{"compound": "W3MoSe8", "space_group": "Pmm2", "method": "rev-vdW-DF2", "volume [Å3/atom]": 20.6}
{"compound": "TaTiW₂", "space_group": "Pmmm, #47", "method": "r2SCAN", "heat of formation [eV per atom]": 0.00}
{"compound": "Ba₂Pd₄PAs₃", "space_group": "P4mm, #99", "system": "+1% biaxial strain in the (110) plane", "method": "PBE", "remark": "doubtful", "electronic DOS in a window of about ±0.2 eV centered on the Fermi energy [states/eV per atom]": 0.415, "E(ε) − E(0) [meV atom⁻¹]": 0.777}
{"compound": "Ti₃VO₈", "space_group": "Cmmm, #65", "system": "+1.2% biaxial strain in the (001) plane", "method": "MACE-MPA-0 (machine-learned potential)", "E(ε) − E(0) [meV atom⁻¹]": 2.640, "average in-plane normal stress (+ tensile, − compressive) [GPa]": 3.292}